DFT results

Formula; Symmetry; Case; Theory; Remark; Principal ²⁹Si hyperfine value (smallest in size) [MHz]; Principal ²⁹Si hyperfine value (middle in size) [MHz]; Principal ²⁹Si hyperfine value (largest in size) [MHz]
Si (elemental silicon); -; interstitial N atom complexed with Sb on a lattice site, charge +1, spin 1/2, about Cs symmetry, nucleus: Si with 4 Si at 2.34 to 2.36 Å, 5.7 Å from the atom with the most spin, mean of 2 alike; HSE06; "sensitive to the k-mesh; the isotropic part lacks core polarization"; -10.2; -10.6; -14.0
4H-carborundum; -; C vacancy complexed with a N atom occupying a C lattice site, 4H polytype, charge 0, spin 1/2, on the hexagonal site of C and the quasi-cubic site of C, about Cs symmetry, nucleus: Si with 4 C at 1.88 to 1.91 Å, 3.11 Å from the atom with the most spin, mean of 2 alike; HSE06; the isotropic part lacks core polarization; -9.18; -9.25; -12.0
β-Si3N4; P63/m; interstitial Pt, charge +1, spin 1/2, about Ci symmetry, nucleus: Si with 4 N at 1.71 to 1.77 Å, 2.84 Å from the atom with the most spin, mean of 2 alike; HSE06; the isotropic part lacks core polarization; -0.58; -0.62; -2.28
alpha-quartz silicon(IV) oxide; -; interstitial Au atom, charge +2, spin 1/2, about C2 symmetry, nucleus: Si with 4 O at 1.57 to 1.70 Å, 2.88 Å from the atom with the most spin, mean of 2 alike; HSE06; the isotropic part lacks core polarization; 4.78; 5.22; 6.05